Computed values

Calculations on Sb on Ga's site in α-Ga2O3 (R-3c) (charge +2) with r2SCAN + T-matrix (remark: not checked against measurements; the defect's scattering is probably a little low; a charged defect's resonance can depend on the cell's size) yield a ν_res, lowest resonant scattering frequency of phonons, sharp or broad, from phase shifts of 4.1 THz.
With PBEsol (partly with r2SCAN force constants) + T-matrix, we obtain for a Cr substitutional on C in 3C-SiC (F-43m, No. 216) (q = +1, 2S = 3, relaxed to a structure like Cr_i + adjacent vacancy) (remark: not checked against measurements; the defect's scattering is probably a little low; a charged defect's resonance can depend on the cell's size; leaves out scattering by the defect's spin or reorientation) a ν_res, lowest resonant scattering frequency of phonons, sharp or broad, from phase shifts of 3.0 THz.
Calculations on a Ca substitutional on Al in AlN (defect charge of -1) with PBEsol (partly with r2SCAN force constants) + T-matrix (remark: not checked against measurements; the defect's scattering is probably a little low; a charged defect's resonance can depend on the cell's size) yield a ν_res, lowest resonant scattering frequency of phonons, sharp or broad, from phase shifts of 4.5 THz.
With PBEsol (partly with r2SCAN force constants) + T-matrix, we obtain for a Ru substitutional on Si in zinc-blende GeSi (F-43m, No. 216) (ordered cell, neutral defect) (remark: not checked against measurements; from a small supercell, whose images affect the defect strongly; the real, disordered material conducts heat much less well) a ν_res, lowest resonant scattering frequency of phonons, sharp or broad, from phase shifts of 2.0 THz.